Calculated properties

Compound; Symmetry; Case; Method; Result
NaGe3SbTe5; Cm; -; the study of doping limits (r²SCAN+rVV10, against HSE06's band edges); n-type Fermi-level limit below E_C 0.632 eV
KAg3Mn(CN)6; P312; -; HSE06 hybrid DFT; calculated E_g (direct) 3.24 eV
CdPuO4; Cmmm; -; r2SCAN meta-GGA; bulk modulus K 127 GPa
Y2Ir2Al; Immm; -; r2SCAN meta-GGA; "modulus of rigidity (G) 44 GPa; elastic modulus (E) 119 GPa"
Zr2V3Si4; P2_1/c; face: (1 0 0); r2SCAN meta-GGA; A({100})/A_total from the Wulff construction 14 %
Sc3SnB; Pm-3m; (310) surface; r2SCAN meta-GGA; surface energy per unit area 1.69 J/m2
Ba3Ta2O7(0 0 1) surface; I4/mmm; -; r²SCAN+rVV10; surface energy per unit area 0.59 J/m2
Ni2BiTe; P-6m2; -; r²SCAN+rVV10, for its lowest face; "surface energy 0.58 J/m2; work function Φ 4.35 eV"